DFT results

With WC, we obtain for the (110) surface of Fe2PtNi [Pmmm] (6.4 Å film) a net magnetic moment μ of 1.72 μ_B/atom.
Calculations on the (10-10) surface plane of NiCoTe$_4$ [P-3m1, no. 164] (slab thickness = 10.0 Å) with DFT-PBE yield a mean nearest-neighbour distance of 2.508 angstrom, a film thickness measured between the outermost atomic centers of 8.650 angstrom and a separation of the closest pair of atoms of 2.462 angstrom.